near-interfacial P atom occupying one Si site in a stack of SiO₂ on the polar planes of 4H-SiC, 3.2 Å inside 4H-SiC from interface 1, SiO₂/4H-SiC on the (0001) Si face by HISS (remark: one site in one model; shallow levels aren't counted) → energetically favoured defect charge q throughout the energy gap of 4H-SiC 1 e